First-principles data

Calculations on KAgCO3 in Pcca, orthorhombic with r²SCAN shifted to the HSE06 gap yield a long-wavelength refractive index of 1.81, a high-frequency relative permittivity of 3.28, a real refractive index (589 nm) of 1.85, a birefringence Δn at long wavelengths of 0.070, an optical birefringence at 589 nm of 0.070 and an Abbe number (νd) of 25.
With r²SCAN shifted to the HSE06 gap, we obtain for Ba4Sb2O9 in P63/m, hexagonal a long-wavelength refractive index of 1.85, a high-frequency relative permittivity of 3.41, a real refractive index (589 nm) of 1.87, a birefringence Δn at long wavelengths of 0.020, an optical birefringence at 589 nm of 0.020 and an Abbe number (νd) of 42.
With r²SCAN+U+rVV10 shifted to the HSE06 gap, we obtain for TlCoFe2Br8 in P1, triclinic a long-wavelength refractive index of 2.06, a high-frequency relative permittivity of 4.26, a real refractive index (589 nm) of 2.16, a birefringence Δn at long wavelengths of 0.071, an optical birefringence at 589 nm of 0.041 and a direct absorption edge (α = 1 μm⁻¹) of 1.83 eV.
With r²SCAN shifted to the HSE06 gap, we obtain for KBaGdWO6 in F-43m, cubic a long-wavelength refractive index of 2.07, a high-frequency relative permittivity of 4.28, a real refractive index (589 nm) of 2.13, an Abbe number (νd) of 23, a direct absorption edge (α = 1 μm⁻¹) of 4.12 eV and a calculated absorption onset relative to the band gap of 0.25 eV.
With r²SCAN shifted to the HSE06 gap, we obtain for Bi10Mo3O24 in C2, monoclinic a long-wavelength refractive index of 2.26, a high-frequency relative permittivity of 5.12, a real refractive index (589 nm) of 2.35, a birefringence Δn at long wavelengths of 0.026, an optical birefringence at 589 nm of 0.026 and an Abbe number (νd) of 20.
With r²SCAN+rVV10 shifted to the HSE06 gap, we obtain for BiOAt in P4/nmm, tetragonal a long-wavelength refractive index of 2.86, a high-frequency relative permittivity of 8.19, a real refractive index (589 nm) of 3.27, a birefringence Δn at long wavelengths of 0.266, an optical birefringence at 589 nm of 0.478 and a direct absorption edge (α = 1 μm⁻¹) of 2.04 eV.
In the lab, ZnS (phase not stated) shows a refractive index of 2.36 (optical region) and an electronic permittivity of 5.105. In the lab, ZnS (wurtzite, P63mc) shows a size of the birefringence of 0.004 (single crystal, at 1400 nm). With r²SCAN shifted to the HSE06 gap, we obtain for 24R-ZnS a long-wavelength refractive index of 2.28, a high-frequency relative permittivity of 5.21, a real refractive index (589 nm) of 2.37, a birefringence Δn at long wavelengths of 0.005, an optical birefringence at 589 nm of 0.005 and an Abbe number (νd) of 20.
With r²SCAN shifted to the HSE06 gap, we obtain for TlAgNpS3 in Cmcm, orthorhombic a long-wavelength refractive index of 2.68, a high-frequency relative permittivity of 7.17, a real refractive index (589 nm) of 3.07, a birefringence Δn at long wavelengths of 0.164, an optical birefringence at 589 nm of 0.376 and a direct absorption edge (α = 1 μm⁻¹) of 2.07 eV.
With r²SCAN shifted to the HSE06 gap, we obtain for Ag2CmO4 in C2/c a long-wavelength refractive index of 2.85, a high-frequency relative permittivity of 8.13, a real refractive index (589 nm) of 3.32, a birefringence Δn at long wavelengths of 0.480, an optical birefringence at 589 nm of 0.752 and a direct absorption edge (α = 1 μm⁻¹) of 1.59 eV.
With r²SCAN shifted to the HSE06 gap, we obtain for CuMoO4 in P-1, triclinic a long-wavelength refractive index of 2.15, a high-frequency relative permittivity of 4.60, a real refractive index (589 nm) of 2.21, a birefringence Δn at long wavelengths of 0.190, an optical birefringence at 589 nm of 0.236 and an Abbe number (νd) of 23.
Calculations on Rb4YbI6 in R-3c, rhombohedral with r²SCAN+rVV10 shifted to the HSE06 gap yield a long-wavelength refractive index of 1.72, a high-frequency relative permittivity of 2.95, a real refractive index (589 nm) of 1.75, a birefringence Δn at long wavelengths of 0.004, an optical birefringence at 589 nm of 0.005 and an Abbe number (νd) of 30.
Calculations on CsLi4NbO5 in P-1, triclinic with r²SCAN shifted to the HSE06 gap yield a long-wavelength refractive index of 1.84, a high-frequency relative permittivity of 3.38, a real refractive index (589 nm) of 1.87, a birefringence Δn at long wavelengths of 0.026, an optical birefringence at 589 nm of 0.031 and an Abbe number (νd) of 36.
With r²SCAN+rVV10 shifted to the HSE06 gap, we obtain for Na2TlPuCl8 in P2/m, monoclinic a long-wavelength refractive index of 1.79, a high-frequency relative permittivity of 3.19, a real refractive index (589 nm) of 1.87, a birefringence Δn at long wavelengths of 0.106, an optical birefringence at 589 nm of 0.186 and a direct absorption edge (α = 1 μm⁻¹) of 2.25 eV.
Calculations on HgTlAt in P4/nmm with r²SCAN+rVV10 shifted to the HSE06 gap yield a long-wavelength refractive index of 3.21, a high-frequency relative permittivity of 10.3, a real refractive index (589 nm) of 4.37, a birefringence Δn at long wavelengths of 0.018, an optical birefringence at 589 nm of 0.062 and a direct absorption edge (α = 1 μm⁻¹) of 1.85 eV.
With r²SCAN shifted to the HSE06 gap, we obtain for ThVO4Cl in C2/m, monoclinic a long-wavelength refractive index of 2.00, a high-frequency relative permittivity of 4.01, a real refractive index (589 nm) of 2.06, a birefringence Δn at long wavelengths of 0.162, an optical birefringence at 589 nm of 0.181 and an Abbe number (νd) of 25.
With r²SCAN shifted to the HSE06 gap, we obtain for Sr2Ta2O7 in Fd-3m, cubic a long-wavelength refractive index of 2.04, a high-frequency relative permittivity of 4.18, a real refractive index (589 nm) of 2.10, an Abbe number (νd) of 28, a direct absorption edge (α = 1 μm⁻¹) of 3.74 eV and a calculated absorption onset relative to the band gap of 0.66 eV.